{"compound": "palladinite (palladous oxide)", "method": "RPBE + Boltzmann transport with electron-phonon scattering", "remark": "the same calculation in r2SCAN missed its lab check on Hall coefficients for a constant mean free path; it has a gap, or nearly one, in some functional, so may be no metal", "ordinary weak-field Hall coefficient at 295 K (negative if electron-like) (field along a) [×10⁻¹⁰ m³/C]": -2.44, "ordinary weak-field Hall coefficient at 295 K (negative if electron-like) (field along c) [×10⁻¹⁰ m³/C]": 31.7, "ordinary weak-field Hall coefficient at 295 K (negative if electron-like) (averaged over directions) [×10⁻¹⁰ m³/C]": 8.93, "phonon-limited Hall mobility at 295 K (from the means over directions) [cm²/(V s)]": 35}
{"compound": "thiospinel Ir2CuS4", "space_group": "Fd-3m, #227", "system": "r2SCAN structure", "method": "PBEsol + Boltzmann transport with a constant mean free path", "remark": "the same calculation in r2SCAN missed its lab check; the mean Hall coefficient's sign depends on the scattering that is assumed", "ordinary weak-field Hall coefficient at 295 K (negative if electron-like) [×10⁻¹⁰ m³/C]": 2.95}
{"compound": "Cu4RbSe3", "space_group": "P4/mmm, #123", "system": "r2SCAN structure", "method": "HSE06 + Boltzmann transport with a constant mean free path", "remark": "the same calculation in r2SCAN missed its lab check; so anisotropic that a polycrystal's value can lie far from the mean", "ordinary weak-field Hall coefficient at 295 K (negative if electron-like) (field along a) [×10⁻¹⁰ m³/C]": 12.9, "ordinary weak-field Hall coefficient at 295 K (negative if electron-like) (field along c) [×10⁻¹⁰ m³/C]": 8.04, "ordinary weak-field Hall coefficient at 295 K (negative if electron-like) (averaged over directions) [×10⁻¹⁰ m³/C]": 11.3}
{"compound": "CsCl-type RhY", "system": "r2SCAN structure", "method": "PBEsol + Boltzmann transport with a constant mean free path", "remark": "the same calculation in r2SCAN missed its lab check; the mean Hall coefficient's sign depends on the scattering that is assumed", "ordinary weak-field Hall coefficient at 295 K (negative if electron-like) [×10⁻¹⁰ m³/C]": -0.036}